With r²SCAN, we obtain for O6 Pd1 V2 [C2/c, #15] (remark: without LO-TO splitting) a highest-frequency Γ mode without LO–TO splitting of 964 cm⁻¹. With r²SCAN, we obtain for cubic PrAlO3 (remark: without LO-TO splitting) a highest-frequency Γ mode without LO–TO splitting of 691 cm⁻¹. Calculations on Au1 Cr1 Te4 [P2/m, #10] with r2SCAN+rVV10 (remark: without LO-TO splitting) yield a highest-frequency Γ mode without LO–TO splitting of 240 cm⁻¹. Calculations on La1 O6 Te1 Y1 [P-31c, #163] with r²SCAN (remark: without LO-TO splitting) yield a highest-frequency Γ mode without LO–TO splitting of 695 cm⁻¹. With r2SCAN+rVV10, we obtain for BaTe2F10 [C2/c] (remark: without LO-TO splitting) a highest-frequency Γ mode without LO–TO splitting of 614 cm⁻¹. Calculations on B3 Be2 K1 O7 [C2/c, #15] with r²SCAN (remark: without LO-TO splitting) yield a highest-frequency Γ mode without LO–TO splitting of 1493 cm⁻¹. With r²SCAN, we obtain for Ge2 Mg1 O6 Sr1 [C2/c, #15] (remark: without LO-TO splitting) a highest-frequency Γ mode without LO–TO splitting of 842 cm⁻¹. With r²SCAN, we obtain for Ag2 S4 Si1 Sr1 [I222, #23] (remark: without LO-TO splitting) a highest-frequency Γ mode without LO–TO splitting of 512 cm⁻¹. Calculations on Ag2 Cd1 Ge1 Se2 Te2 [Fmm2, #42] with r2SCAN+rVV10 (remark: without LO-TO splitting) yield a highest-frequency Γ mode without LO–TO splitting of 247 cm⁻¹. With r²SCAN, we obtain for SrAg2SiF8 [P2/m] (remark: without LO-TO splitting) a highest-frequency Γ mode without LO–TO splitting of 752 cm⁻¹. Calculations on Mo3Al2C [P4132] with r²SCAN (remark: has imaginary modes; without LO-TO splitting) yield a highest-frequency Γ mode without LO–TO splitting of 664 cm⁻¹. With r²SCAN, we obtain for Gd4B4O11F2 [C2/c] (remark: without LO-TO splitting) a highest-frequency Γ mode without LO–TO splitting of 1391 cm⁻¹.